DFT results

Y3Ru2Ni (P4/mmm), (101) surface, 9.6 Å film / r²SCAN / work function φ 3.15 eV
TaNi2Al (Fm-3m), (110) surface, 12.6 Å film / DFT-LDA / work function φ 4.65 eV
CsMo₃Te₃, slab cut parallel to the (101̄0) plane, about 9 Å thick, with Na for the outermost Cs / GGA-PBEsol (remark: doubtful) / work function φ 3.80 eV
Pd₃In₂As(100) surface (Cmc2₁, orthorhombic), 17.4 Å film / BEEF-vdW (remark: doubtful: the cells may differ in a second way, such as a distortion that only some of them made, so their differences needn't come from the stated change) / work function φ 4.31 eV
SrCuMnTe₃(010) surface (P2₁/m, monoclinic), 8.3 Å film / r²SCAN+rVV10 / work function φ 4.59 eV
CaF2-type nickel disilicide(311) surface, 9.8 Å film / r²SCAN / work function φ 5.06 eV; vs measured: NiSi2 (Fm-3m): work function 5.03 eV
FeIr5In4 (P4/mmm), (110) surface, 8.5 Å film / r²SCAN / work function φ 4.71 eV
LaRhNiAl₂(100) surface (P4/nmm, tetragonal), 4.3 Å film / HSEsol / work function φ 2.62 eV
Zr₃RuRh₂(101̄0) surface (P3̄m1, trigonal), 11.9 Å film / rMS-RPBEl / work function φ 3.48 eV
SrYZn₂Ga₂(112̄0) surface (P3̄m1, trigonal), 8.9 Å film / r²SCAN / work function φ 3.57 eV
Mg5Au4Ge (P4/mmm), (101) surface, 9.5 Å film / r²SCAN+SOC / work function φ 3.81 eV
CaZr₄Zn₅(110) surface (P4/mmm, tetragonal), 7.1 Å film / r²SCAN+SOC / work function φ 3.89 eV
Mg₄ZnGa(110) surface (P4/mmm, tetragonal), 9.2 Å film / vdW-DF-C09 / work function φ 3.41 eV
TaNb2W2Mo, (100) film, about 10 Å thick (on the ordered crystal's own axes), with Al for the outermost Mo / EV93 / work function φ 3.29 eV
Fe6Ga (R-3m), (0001) surface, 17.1 Å film / HISS (remark: doubtful: the cells may be in different spin or electronic states, so their differences needn't come from the stated change) / work function φ 3.68 eV
Zn₂Al₃(101̄0) surface (P3̄m1, trigonal), 9.7 Å film / HSE / work function φ 4.04 eV
Zr₄N₅, slab cut parallel to the (100) plane, about 11 Å thick, with O for the outermost N / HSE / work function φ 1.49 eV
AuSn2Bi (R3m), (11-20) surface, 6.4 Å film / MVS / work function φ 4.06 eV
Mg₅Zn(110) surface (P4/mmm, tetragonal), 11.2 Å film / rev-vdW-DF2 / work function φ 4.00 eV
GeSeTe (P3m1, trigonal), 2D sheet, 2 layers / r²SCAN+D3(BJ) (remark: doubtful) / work function φ 5.32 eV
Ag₂Sn, slab cut parallel to the (100) plane, about 7 Å thick / DFT-LDA / work function φ 4.62 eV
ordered WS₀.₅Te₁.₅ (Pm, monoclinic), 2D sheet, 2 layers / r²SCAN+D3(BJ) (remark: doubtful) / work function φ 4.45 eV
Y₂PdCuAl₄(010) surface (Amm2, orthorhombic), 4.2 Å film / AM05 / work function φ 3.34 eV
Rh2Si (Pnma), (010) surface, 7.8 Å film / HSE / work function φ 4.86 eV